When S2 Sn1 Te2 W1 (P3m1, #156) is calculated with r2SCAN+rVV10, the formation energy is -0.2 eV per atom.